When Li3AmP2 [P-3m1] is calculated with r2SCAN, the interband ε2 (0.5 eV) is 7.4, the interband ε2 (0.75 eV) is 7.0, the interband ε2 (1 eV) is 4.2, the interband ε2 (1.25 eV) is 15, the interband ε2 (1.5 eV) is 6.2 and the interband ε2 (2 eV) is 4.9.